According to HSE06+D3, ordered BaI0.5Br1.5 in P-4m2, #115 has a volume of 40 Å³ per atom.
At the r²SCAN level, ordered Ga1.5Al0.5NP in Cm, #8 shows a lattice constant a of 12.85 Å, a lattice constant b of 3.503 Å, a lattice constant c of 6.078 Å, a density of 4.447 g/cm³, a mean distance to the nearest neighbour of 2.060 Å and a β of the conventional cell of 117.1 °.
At the r2SCAN+D3(BJ) level, ordered In0.125Ga0.875Se0.75S0.25 in P3m1, #156 (uniaxial strain ε = +2% along [11-20]) shows a calculated smallest direct gap of 1.198 eV.
At the r2SCAN+rVV10 level, GaCu2AsSe4 in I-42m, #121 shows a formation energy of -0.2 eV per atom.
According to GGA-PBEsol, In7NP6 in I-4m2 has an elastic Debye temperature of 297.1 K.
At the r2SCAN+D3(BJ) level, SnAl2ZnN4 in I-4, #82 (remark: doubtful: it includes the strain energy of another functional's geometry) shows a formation energy of -0.9 eV per atom.
At the PET-OMat-S (machine-learned potential) level, ScLuSe2 in P4/mmm, #123 shows a formation energy of -1.6 eV per atom.
According to r²SCAN, AlTaTi in P6_3/mmc, #194 has a density of states within about 0.2 eV of the Fermi level of 0.345 states/eV per atom, a Drude plasma energy (mean over directions) of 2.653 eV, a Drude plasma energy (in the basal plane) of 2.402 eV, a Drude plasma energy (along c) of 3.095 eV, a resistivity times mean free path, ρλ (mean over directions) of 25.98 10⁻¹⁶ Ω m² and a resistivity times mean free path, ρλ (in the basal plane) of 31.61 10⁻¹⁶ Ω m².
According to rVV10, ZrSnTe4 in P2/m has a shear modulus (Hill average) of 10.77 GPa, a Young's modulus (Hill average) of 28.88 GPa and a Poisson's ratio (Hill average) of 0.341.
According to GGA-PBEsol, InCu4La in F-43m, #216 (+2% equibiaxial strain in (001), other strain components zero) has a lowest optical phonon at the zone centre (negative if imaginary) of 94.77 cm⁻¹.
At the PET-OMat-S (machine-learned potential) level, Bi2HfBa in R-3m, #166 (biaxially strained by -2% in the (0001) plane) shows a volume of 34 Å³ per atom.
According to r²SCAN, TlAcSe2 in R-3m, #166 has a lattice constant a of 4.568 Å, a lattice constant c of 22.98 Å, a density of 7.072 g/cm³ and a mean distance to the nearest neighbour of 3.195 Å.
At the GGA-PBEsol level, SnCdPb2S4 in R-3m, #166 (in the Pb2CdSnSe4 lattice) shows a lowest optical phonon at the zone centre (negative if imaginary) of -66.37 cm⁻¹.
At the r²SCAN level, Ba2HfS4 in I4/mmm (-2.25% biaxial strain in the (001) plane) (remark: without LO-TO splitting) shows a highest zone-center phonon frequency of 408 cm⁻¹.
At the r²SCAN level, PtTiSi in F-43m, #216 shows a lattice constant a of 5.870 Å, a density of 8.900 g/cm³, a mean distance to the nearest neighbour of 2.542 Å, a shortest distance from Pt to its first shell of neighbours of 2.542 Å and a longest distance from Pt to its first shell of neighbours of 2.542 Å.
At the GGA-PBEsol level, Co2AlSi in Fm-3m (+0.8% biaxial strain in the (110) plane) (remark: without LO-TO splitting) shows a highest zone-center phonon frequency of 373 cm⁻¹.